Q: What does transition-state theory on PBEsol with r2SCAN+rVV10's prefactor give for a single Zn adatom on Rh(100) (remark: the same calculation in r2SCAN+rVV10 missed its lab check on barriers)?
A: The site-to-site jump frequency per path along the easiest direction at 25 °C is 43 s⁻¹, the site-to-site jump frequency per path along the easiest direction at 100 °C is 6800 s⁻¹, the site-to-site jump frequency per path along the easiest direction at 250 °C is 2.2e+06 s⁻¹ and the site-to-site jump frequency per path along the easiest direction at 400 °C is 5.5e+07 s⁻¹.

Q: What does transition-state theory on PBEsol give for an isolated Sn adatom on Mo(100) (remark: the same calculation in r2SCAN+rVV10 missed its lab check on barriers)?
A: The site-to-site jump frequency per path along the easiest direction at 25 °C is 1.4e-09 s⁻¹, the site-to-site jump frequency per path along the easiest direction at 100 °C is 2.6e-05 s⁻¹, the site-to-site jump frequency per path along the easiest direction at 250 °C is 2.0 s⁻¹ and the site-to-site jump frequency per path along the easiest direction at 400 °C is 1000 s⁻¹.

Task: estimate the transition-state theory on PBEsol with r2SCAN+rVV10's prefactor result for a single Zr adatom on Au(111) (remark: the same calculation in r2SCAN+rVV10 missed its lab check on barriers; the adatom is metastable, as it's lower once it enters or rearranges the surface; only a scale, as the barrier is under 3 kT).
Answer: site-to-site jump frequency per path along the easiest direction at 100 °C 2.8e+11 s⁻¹, site-to-site jump frequency per path along the easiest direction at 250 °C 6.1e+11 s⁻¹ and site-to-site jump frequency per path along the easiest direction at 400 °C 9.3e+11 s⁻¹

Task: estimate the transition-state theory on r2SCAN+rVV10 result for a single Mo adatom on C-covered Ir(111) (θ_C = 0.25 ML) (remark: not checked against measurements; the search for paths was incomplete; a lower route may have been missed; the added element's arrangement is assumed; the prefactor is assumed, and may be tenfold off).
Answer: site-to-site jump frequency per path along the easiest direction at 25 °C 1e-15 s⁻¹, site-to-site jump frequency per path along the easiest direction at 100 °C 4.9e-10 s⁻¹, site-to-site jump frequency per path along the easiest direction at 250 °C 0.0016 s⁻¹ and site-to-site jump frequency per path along the easiest direction at 400 °C 6.9 s⁻¹

Task: estimate the transition-state theory on PBEsol with r2SCAN+rVV10's prefactor result for a single Cu adatom on the Al(111) surface alloy with 25 at.% Pd in the outermost layer (remark: not checked against measurements; a lower route may have been missed; a lower site may have been missed; the adatom is metastable, as it's lower once it enters or rearranges the surface; the adatom is partly embedded, or the surface buckles under it; probably depends on the cell's size; the added element's arrangement is assumed).
Answer: site-to-site jump frequency per path along the easiest direction at 25 °C 0.076 s⁻¹, site-to-site jump frequency per path along the easiest direction at 100 °C 45 s⁻¹, site-to-site jump frequency per path along the easiest direction at 250 °C 64000 s⁻¹ and site-to-site jump frequency per path along the easiest direction at 400 °C 3.6e+06 s⁻¹

Task: estimate the transition-state theory on PBEsol with r2SCAN+rVV10's prefactor result for an isolated Zn adatom on Ru(0001) (remark: the same calculation in r2SCAN+rVV10 missed its lab check on barriers).
Answer: site-to-site jump frequency per path along the easiest direction at 25 °C 4e+10 s⁻¹ and site-to-site jump frequency per path along the easiest direction at 100 °C 8.6e+10 s⁻¹

Q: What does transition-state theory on PBEsol with r2SCAN+rVV10's prefactor give for an isolated Re adatom on Cu(100) (remark: the same calculation in r2SCAN+rVV10 missed its lab check on barriers; functionals disagree on its spin)?
A: The site-to-site jump frequency per path along the easiest direction at 25 °C is 0.0014 s⁻¹, the site-to-site jump frequency per path along the easiest direction at 100 °C is 1.6 s⁻¹, the site-to-site jump frequency per path along the easiest direction at 250 °C is 5000 s⁻¹ and the site-to-site jump frequency per path along the easiest direction at 400 °C is 430000 s⁻¹.

Task: estimate the transition-state theory on rev-vdW-DF2 with r2SCAN+rVV10's prefactor result for an individual Cr adatom on the (2×1) reconstruction of Si(100) with all dimer atoms singly Cl-terminated (remark: the same calculation in r2SCAN+rVV10 missed its lab check on barriers; the adatom is metastable, as it's lower once it enters or rearranges the surface; only a scale, as the barrier is under 3 kT).
Answer: site-to-site jump frequency per path along the easiest direction at 400 °C 6.4e+10 s⁻¹